Q: What does rev-vdW-DF2 on r2SCAN+rVV10 geometries give for one Cr atom on free-standing monolayer 1H-MoS2 with one S vacancy in the upper face, at 2% biaxial tension (remark: the same calculation in r2SCAN+rVV10 missed its lab check; the top is a crossing of two electronic states)?
A: The energy relative to the free atom (at the transition state for passing through) is -0.11 eV and the energy relative to an adatom on the pristine sheet (at the transition state for passing through) is 1.34 eV.

Q: What does PBEsol ΔSCF on r2SCAN+rVV10 geometries give for an F atom (bonded to C, and to Al of the surface) of intact adsorbed CH2F2 on bare α-Al2O3(0001) (coverage 0.73 per nm²) (remark: not checked against measurements)?
A: The core-level F 1s binding-energy shift (relative to F bonded to C in gaseous CH2F2) is 0.09 eV.

Q: What does r2SCAN+rVV10 give for the band of the antisymmetric Ir-O stretch of O bonded to C and Ir (mixed with the C-C stretch of CH3 bonded to C; one mode per cell) at the reacting site after the step Si-H* + Ir(acac)3 → Si-Ir(acac)2* + Hacac on H-terminated Si(100)-(2×1) (one H per dimer atom) (computational cell 1.2 nm² in area) (remark: not checked against measurements; the product may have lower forms)?
A: The infrared intensity (per cell, field normal to the surface) is 0.2 km/mol.

Task: estimate the TASK on r2SCAN+rVV10 geometries result for a wurtzite Al$_{0.67}$Sc$_{0.33}$N(0001) film sandwiched between two Mo(110) electrodes under short-circuit boundary conditions (8 cation planes thick, ordered alloy with zigzag chains of the rarer cation, bcc Mo strained to fit the film, abrupt single-domain model, with 1/3 N removed and 1/3 O added for each outermost cation at its top interface, polarized toward the top interface) (remark: not checked against measurements).
Answer: shift of the top interface's electron barrier from the stoichiometric interface's -0.62 eV

Q: What does PBEsol at r2SCAN's lattice give for the (H$_{i}$–F$_{O}$) defect complex in bixbyite yttrium oxide (charge 0, C1 symmetry, local vibrational mode: the 2nd highest of 3)?
A: The harmonic wavenumber (80-site cell, one k-point) is 1082 cm-1.

Q: What does HSE06 on r2SCAN geometries give for a Ga atom (bonded to 4 O at 1.80 to 1.94 Å) in In-Ga-Zn oxide (amorphous, 1:4:1 metal atomic ratio) (pristine structure from quench run 7) (remark: such values missed their lab check; a learned potential made the glass)?
A: The quadrupole coupling C_Q of ⁷¹Ga is -25.1 MHz.

Q: What does DD-PBE0 on HSE06 geometries give for the (H$_{i}$–Y$_{Hf}$) defect complex in baddeleyite-type hafnium oxide (charge +1, spin 1/2, about C1 symmetry, nucleus: Hf with 7 O at 2.04 to 2.23 Å, 2.14 Å from the atom with the most spin)?
A: The net spin on the atom (in its Voronoi cell) is -0.014 electrons.

Q: What does ωB97X-D3(BJ) give for a gas-phase ligand-exchange intermediate (reactants TiHF$_{3}$ + AlH$_{3}$, products TiH$_{2}$F$_{2}$ + AlH$_{2}$F) (spin multiplicity 1, containing both the breaking and the forming bonds)?
A: The Ti-F distance (bond that the reaction breaks) is 2.00 Å, the Ti-F Mayer bond order (bond that the reaction breaks) is 0.37, the Al-H distance (bond that the reaction breaks) is 1.74 Å, the Al-H Mayer bond order (bond that the reaction breaks) is 0.42, the Ti-H distance (bond that the reaction forms) is 1.81 Å and the Ti-H Mayer bond order (bond that the reaction forms) is 0.55.

Q: What does PBEsol on rescaled r2SCAN geometries give for Br trapped at a vacancy of N in WN [Pm-3m] (remark: not checked against measurements; the lowest interstitial has a host atom off its site, which may take a high barrier to reach; in the undisturbed crystal it would dissolve less, bind to vacancies much more strongly and perhaps move faster; the small cell strains the interstitial, raising its energy; the small cell strains the trapped impurity, raising its energy)?
A: The log10 of the vacancies per host atom needed to trap half of the Br (100 °C) is -37.5, the log10 of the vacancies per host atom needed to trap half of the Br (400 °C) is -20.4 and the log10 of the vacancies per host atom needed to trap half of the Br (800 °C) is -12.5.

Q: What does rev-vdW-DF2 give for the reaction CHOH* → HCO* + H* on Rh(100) (remark: this method missed its lab check; further bonds break past the saddle)?
A: The activation barrier from the adsorbed reactant is 0.53 eV.

Q: What does harmonic transition-state theory on r2SCAN+rVV10//rev-vdW-DF2 give for the reaction SiHCl3* → SiCl3* + H* on Si-terminated C54-TiSi2(111) precovered with 8.8 Br per nm² (1.36 nm² cell) (remark: the same calculation in rev-vdW-DF2 missed its lab check on clean surfaces' barriers; the surface itself rearranges; the layer has a lower arrangement that the search missed; the search may have missed a lower arrangement of the layer; may include a further rebuilding of the surface; the layer is metastable; may be too fast, as any rise to the separated fragments isn't counted)?
A: The log10 of the forward rate constant in s⁻¹ (200 °C) is -5.8, the log10 of the forward rate constant in s⁻¹ (300 °C) is -2.5 and the log10 of the forward rate constant in s⁻¹ (400 °C) is -0.1.

Task: estimate the r2SCAN ΔSCF on r2SCAN+rVV10 geometries result for a Si atom (bonded to F and 3 C) of intact adsorbed SiMe3F on (2×2)-O_fcc/Ir(111) at θ_O = 0.25 (adsorption density 0.98 nm⁻²) (remark: not checked against measurements; the hole is probably overscreened in this small cell).
Answer: core-level Si 2p3/2 binding-energy shift (relative to Si bonded to F and 3 C in gaseous SiMe3F, after adding the adsorbate-free surface's work function) -0.28 eV and final-state (screening) part of the Si 2p3/2 shift (relative to Si bonded to F and 3 C in gaseous SiMe3F, after adding the adsorbate-free surface's work function) -1.47 eV

Task: estimate the DFT-r2SCAN result for a Ga atom (bonded to 5 O; to 4 O without the defect; 2.43 Å from the defect) at interstitial H (charge +1; as a hydroxyl; nearest metals Ga at 2.4 Å, Ga at 2.4 Å, Zn at 2.6 Å, Zn at 2.7 Å and In at 2.8 Å) in In-Ga-Zn oxide (amorphous, 1:2:1 metal atomic ratio) (remark: not checked against measurements; a learned potential made the glass; without the cell's charged background, about 0.2 eV higher per unit of positive charge; with the core hole its sign may differ).
Answer: initial-state Ga 1s binding-energy shift (relative to its element's mean in the defect-free film) 0.15 eV and initial-state Ga 1s binding-energy shift (relative to the same atom without the defect) 0.16 eV

Q: What does transition-state theory on RPBE//r2SCAN+rVV10 give for the reaction NH3 → NH2* + H* (dissociative adsorption) on clean Ti(0001) (slab model with a 1.19 nm² lateral cell) (remark: r2SCAN+rVV10 missed its lab check on barriers; its electronic state is in doubt; r2SCAN+rVV10's magnetism here may be an artefact)?
A: The log10 of the rate constant of crossing the barrier in s⁻¹ (from the adsorbed state, 100 °C) is 6.2, the log10 of the rate constant of crossing the barrier in s⁻¹ (from the adsorbed state, 200 °C) is 7.5, the log10 of the rate constant of crossing the barrier in s⁻¹ (from the adsorbed state, 300 °C) is 8.3 and the log10 of the rate constant of crossing the barrier in s⁻¹ (from the adsorbed state, 400 °C) is 8.9.

Task: estimate the DFT-HSE06 result for amorphous gallium zinc oxide (1:1 Ga:Zn) with one O replaced by N (on a threefold-coordinated O site with Ga (1.86, 1.87 Å) and Zn (1.93 Å) neighbors in the pristine host) (remark: a learned potential made the glass; not checked against measurements, and a related check on crystals missed; a single hole may be bound too weakly; one site in one model).
Answer: effective correlation energy U 0.78 eV

Task: estimate the optB86b-vdW result for parallel bilayer GaS sliding from the AbbA BccB to the AbbA CaaC configuration (anion sites in capitals, lowest plane first, at a biaxial strain of +4%) (remark: not checked against measurements).
Answer: energy of a shear domain wall (Frenkel-Kontorova model) 0.714 eV/nm, energy of a tensile domain wall (Frenkel-Kontorova model) 1.101 eV/nm and width of a tensile domain wall (Frenkel-Kontorova model) 5.72 nm